According to DFT-HSE06, substitutional Pb on the Al site (Pb$_{Al}$) in Ti$_3$ZnAl$_2$ (P4/mmm, #123) (site fraction 1/18) has a density of states within about 0.4 eV of the Fermi level of 0.614 states/eV per atom.
According to DFT-r2SCAN, substitutional Nb on the Mo site (Nb$_{Mo}$) (site 3 of 3) in WMo$_6$ (I4/mmm, #139) (Nb doping level: 8.33%) has a density of states within about 0.4 eV of the Fermi level of 0.543 states/eV per atom.
According to HISS, a neutral Ag-on-Zn antisite defect (Ag$_{Zn}$) in LaAg$_3$Zn$_2$ (P6/mmm, #191) (36 atoms per supercell) has a density of states within about 0.4 eV of the Fermi level of 0.468 states/eV per atom.
At the DFT-r2SCAN level, a neutral Fe vacancy (V$_{Fe}$) (next to 11 Fe and 3 Sn) in Fe$_5$Sn (P$\bar{3}$m1, #164) (36 atoms per supercell) shows a density of states within about 0.4 eV of the Fermi level of 0.516 states/eV per atom, a spin polarisation near the Fermi level of -31.66 %, a net spin moment of the cell of 74.15 μB and a largest spin moment on one atom of 2.975 μB.
At the SG4 level, IrPt2Al4 (C2/m) shows a density of states within about 0.4 eV of the Fermi level of 0.142 states/eV per atom.
At the DFT-HSE06 level, a neutral Sc-on-Ga antisite defect (Sc$_{Ga}$) (14-fold site) in ScCoGa$_3$ (Pm$\bar{3}$m, #221) (30 atoms per supercell) shows a density of states within about 0.4 eV of the Fermi level of 0.354 states/eV per atom.
According to DFT-r2SCAN, Ag$_2$CuSnS$_4$ (I$\bar{4}$, #82) has a density of states within about 0.4 eV of the Fermi level of 0.570 states/eV per atom.
According to r2SCAN+D3(BJ)-ATM+SOC, Au substituting for Zn in Ag2Zn2Sn (P4/mbm) (1 in 12) has a density of states within about 0.4 eV of the Fermi level of 0.276 states/eV per atom.
At the DFT-r2SCAN level, substitutional F on the Cl site (F$_{Cl}$) in YbH$_2$O$_2$Cl (P2$_1$/m, #11) (site fraction 1/4) shows a density of states within about 0.4 eV of the Fermi level of 2.021 states/eV per atom.
According to DFT-PBEsol, In substituting for Sn in MgRhCuSn (F-43m) (12.5% In) has a density of states within about 0.4 eV of the Fermi level of 0.416 states/eV per atom.
At the HISS level, substitutional Hf on the Y site (Hf$_{Y}$) (10-fold site) in Y$_2$NiGe$_6$ (Pm, #6) (site fraction 1/8) shows a density of states within about 0.4 eV of the Fermi level of 0.191 states/eV per atom.
According to LAK, substitutional Ge (Ge$_{Bi}$) in rhombohedral Bi (R$\bar{3}$m, #166) (site fraction 1/32) (remark: doubtful) has a density of states within about 0.4 eV of the Fermi level of 0.203 states/eV per atom.
At the DFT-HSE06 level, Cd substituting for Al (site 1 of 2) in Ti2Ru5Al3 (P-1) (1 in 9) shows a density of states within about 0.4 eV of the Fermi level of 0.400 states/eV per atom.
At the DFT-HSE06 level, substitutional Ir on the Ru site (Ir$_{Ru}$) (next to 6 Sc and 2 Sn) in Sc$_2$Ru$_3$Sn (P$\bar{3}$m1, #164) (site fraction 1/18) shows a density of states within about 0.4 eV of the Fermi level of 0.418 states/eV per atom.
At the DFT-HSE06 level, Y5S6 (C2/m) shows a density of states within about 0.4 eV of the Fermi level of 0.304 states/eV per atom.
According to DFT-PBEsol, substitutional Bi on the Te site (Bi$_{Te}$) in AuSbTe$_2$ (Cmmm, #65) (site fraction 1/16) has a density of states within about 0.4 eV of the Fermi level of 0.478 states/eV per atom.
At the DFT-r2SCAN level, Ti$_4$TaRu (C2/m, #12) shows a density of states within about 0.4 eV of the Fermi level of 1.070 states/eV per atom.
According to AM05, LiSr$_4$Fe$_3$O$_{12}$ (Im$\bar{3}$m, #229) has a density of states within about 0.4 eV of the Fermi level of 0.410 states/eV per atom and a largest spin moment on one atom of 2.377 μB.
According to DFT-r2SCAN, inverse perovskite Yb$_3$SnO (remark: doubtful) has a density of states within about 0.4 eV of the Fermi level of 7.608 states/eV per atom.
According to SCAN+rVV10, a neutral In-on-Sb antisite defect (In$_{Sb}$) (site 2 of 2) in ordered InAs$_{0.25}$Sb$_{0.75}$ (P$\bar{1}$, #2) (32 atoms per supercell) has a density of states within about 0.4 eV of the Fermi level of 0.475 states/eV per atom.
According to DFT-r2SCAN, substitutional Si on the Ga site (Si$_{Ga}$) in Mg$_2$Ga$_2$Al$_3$ (C2/m, #12) (site fraction 1/8) has a density of states within about 0.4 eV of the Fermi level of 0.269 states/eV per atom.
At the r2SCAN+SOC level, Lu substituting for Y in YRhPtSi2 (Cmme) (1 in 6) shows a density of states within about 0.4 eV of the Fermi level of 0.320 states/eV per atom.
According to r2SCAN+rVV10, substitutional Fe on the Ru site (Fe$_{Ru}$) in RuPdGa$_2$ (Fm$\bar{3}$m, #225) (site fraction 1/8) has a density of states within about 0.4 eV of the Fermi level of 0.392 states/eV per atom, a spin polarisation near the Fermi level of 1.66 %, a net spin moment of the cell of 1.418 μB and a largest spin moment on one atom of 2.085 μB.
At the r2SCAN+SOC level, ordered Cs$_{0.25}$Rb$_{0.75}$F$_2$ (Immm, #71) (remark: doubtful: the average over energy may be far from the value at the Fermi level itself, and can even change the other way) shows a density of states within about 0.4 eV of the Fermi level of 0.783 states/eV per atom.